1. SnSO₄ in #62: r2SCAN+rVV10 shear elastic modulus 16 GPa, elastic modulus (E) 42 GPa
2. TaOsIrZn in F-43m, interstitial H: r2SCAN binding energy of a single interstitial H atom -1.33 eV
3. TiHf₂O₆ in #14: HSE06 computed VBM–CBM gap 4.5 eV
4. CuVO4 in Imma: r2SCAN+U+rVV10 E_f -1.5 eV per atom
5. MoVO₃ in #148: r2SCAN+U density 5.86 g/cm³, formation energy with respect to competing phases 1 meV atom⁻¹
6. InCuSi₂O₆ in #15: the study of doping limits (r2SCAN, against HSE06's band edges) n-type pinning energy below the CBM 2.07 eV
7. Sc₂CSe(10-12) surface in #194: r2SCAN (remark: on (10−12), N next to Sc, H to C and Sc) NH₃ dissociation barrier relative to the adsorbed molecule at the r2SCAN level 0.62 eV, ETS(NH₃ dissociation, r²SCAN) -0.76 eV
8. ThRuC2 in P41, (111) surface: r2SCAN surface energy per unit area 1.5 J m⁻²